{"formula": "Al7P2As5", "sg": "I-4m2", "case": "neutral P self-interstitial (P_i), 70-atom supercell", "xc": "DFT-r2SCAN", "net spin moment of the cell [μB]": 1, "largest spin moment on one atom [μB]": 0.297}
{"formula": "ordered SiS0.5Se1.5", "sg": "Cm", "case": "Te on the Se site (Te_Se) (site 1 of 3), 1/24 substitution", "xc": "HSE06+D3", "lattice constant a [Å]": 11.93, "lattice constant b [Å]": 5.778, "lattice constant c [Å]": 5.795, "mean distance from the doped site to its 2 nearest neighbours [Å]": 2.485, "change in volume per atom [%]": 1.023}
{"formula": "ZnNi2Co", "sg": "I4/mmm", "case": "(100) face, 3.5 Å thick film", "xc": "HSE12", "remark": "doubtful: the cells may be in different spin or electronic states, so their differences needn't come from the stated change", "density of states within about 0.2 eV of the Fermi level [states/eV per atom]": 0.205, "spin polarisation near the Fermi level [%]": 23.98, "largest spin moment on one atom [μB]": 2.283}
{"formula": "hafnium tritelluride", "sg": "P21/m", "case": "Ti on the Hf site (Ti_Hf), 1/8 substitution", "xc": "DFT-r2SCAN", "remark": "doubtful: it includes the strain energy of another functional's geometry", "substitution energy [eV]": 0.65}
{"formula": "Sc2GeSe4", "sg": "R3m", "case": "neutral Li interstitial, 28-atom cell, from the pure elements", "xc": "MACE-MPA-0 (machine-learned potential)", "remark": "doubtful: it includes the strain energy of another functional's geometry", "defect formation energy [eV]": -1.69}
{"formula": "AlZn2Ba", "sg": "R3m", "case": "(11-20) face, 6.5 Å thick film", "xc": "rMS-RPBEl", "calculated band gap [eV]": 0.00}
{"formula": "Ga2Ba3Si4", "sg": "C2/m", "case": "(110) face, 7.9 Å thick film", "xc": "r2SCAN+SOC", "remark": "doubtful: it includes the strain energy of another functional's geometry", "surface energy [J/m²]": 0.66}
{"formula": "Cu3Ag2F8", "sg": "C2/m", "case": "(110) face, 5.1 Å thick film", "xc": "PBEsol+U", "largest spin moment on one atom [μB]": 0.001}
{"formula": "Al2AuPtLa", "sg": "P4/nmm", "case": "(100) face, 4.4 Å thick film", "xc": "DFT-HSE06", "remark": "doubtful: it includes the strain energy of another functional's geometry", "surface energy [J/m²]": 1.20}
{"formula": "VRhNi2", "sg": "P4/mmm", "xc": "DFT-HSE06", "calculated band gap [eV]": 0.00}
{"formula": "Y3NiSn5", "sg": "P-62m", "case": "(10-10) surface, 6.6 Å film", "xc": "r2SCAN+rVV10", "work function [eV]": 3.25}
{"formula": "AlY3Se2", "case": "(001)-oriented film, thickness ≈ 13 Å, indices referred to the ordered cell", "xc": "DFT (LDA)", "work function [eV]": 3.15}
{"formula": "Li16AuCu3", "sg": "I4/m", "xc": "r2SCAN+SOC", "energy of formation [eV per atom]": -0.04}
{"formula": "ZnSrBaSeO6", "sg": "F-43m", "xc": "DFT-HSE06", "volume [Å³ per atom]": 12.1}
{"formula": "MnTl2SiSe4", "sg": "I-42m", "case": "(100) face, 4.0 Å thick film", "xc": "PBEsol+SOC", "remark": "not the ground state; doubtful: it includes the strain energy of another functional's geometry", "surface energy [J/m²]": 0.24}
{"formula": "ordered Ba0.5Ca0.5PtGa", "sg": "P-3m1", "case": "(11-20) face, 4.4 Å thick film", "xc": "SevenNet-l3i5 (machine-learned potential)", "surface energy [J/m²]": 0.59}